DFT results

compound	symmetry	theory	remark	density [g/cc]
CaRh4B	P6/mmm	r2SCAN meta-GGA	-	8.47
BaGa4Mg4	P42/nmc, tetragonal	r2SCAN meta-GGA	-	4.05
NiRh2O4	I41/amd	r2SCAN+U	elastically unstable	7.06
InMg4	Imma, orthorhombic	r2SCAN meta-GGA	-	3.13